Computed values

amorphous InGaZnO4, In atom (with a share of the trapped electrons; neighbours O at 2.14, 2.18 and 2.24 Å; nearest metal Zn at 2.94 Å; 2.59 Å from the defect) at interstitial H (charge -1; as a hydroxyl; nearest metals Zn at 2.4 Å, In at 2.6 Å, In at 2.6 Å, Zn at 2.8 Å and In at 3.2 Å) by r²SCAN ΔSCF (remark: not checked against measurements; a learned potential made the glass; it may ionize in a larger cell; metals trap two of the electrons, and in HSE06 such forms are almost never as stable as charge +1; includes a lasting rearrangement of the glass; without the cell's charged background, about 0.2 eV higher per unit of positive charge) → In 3d chemical shift in binding energy, referenced to the average of all In sites in the defect-free film -0.86 eV